rhombohedral lanthanum aluminate, neutral O vacancy defect, 40-atom cell, chemical potentials of the pure elements by PBEsol => energy of formation 6.3 eV